Crystal  System  Method  Remark  Mean energy of the lowest Ti d level in the conduction band (above the valence band edge) [eV]  Bottom of the lowest Ti d level in the conduction band (above the valence band edge) [eV]  Top of the lowest Ti d level in the conduction band (above the valence band edge) [eV]  Filling of the lowest Ti d level in the conduction band [%]  Share on Ti of the lowest Ti d level in the conduction band [%]
4H-SiC (space group P6₃mc) with 1.56% of the Si atoms replaced by Ti (7.6×10²⁰ cm⁻³)  periodic array of neutral dopants, site beside 4 C (quasi-cubic), at the undoped r2SCAN lattice, site symmetry 3m, no spin-orbit coupling  r²SCAN  not checked against measurements; another form is close in energy, and other methods may prefer it  2.87  2.65  3.24  0.0  63